Computed values

Task: estimate the r2SCAN for the defects, against the other code's G0W0 band edges result for Ca2PbO4 (Pbam).
Answer: p-type doping limit above the G0W0 VBM 1.53 eV and depth of the n-type pinning level below the G₀W₀ quasiparticle CBM -0.03 eV

Q: What does r2SCAN for the defects, against the other code's G0W0 band edges give for Ba3Bi2TeO9 (P-3c1)?
A: The p-type doping limit above the G0W0 VBM is 0.90 eV.

Q: What does r2SCAN for the defects, against the other code's G0W0 band edges give for Ba3Sc2O6 (#139)?
A: The p-type doping limit above the G0W0 VBM is 0.65 eV and the depth of the n-type pinning level below the G₀W₀ quasiparticle CBM is -0.03 eV.

Task: estimate the r2SCAN for the defects, against the other code's G0W0 band edges result for SiB3 (Imma).
Answer: p-type doping limit above the G0W0 VBM 0.08 eV and depth of the n-type pinning level below the G₀W₀ quasiparticle CBM -0.60 eV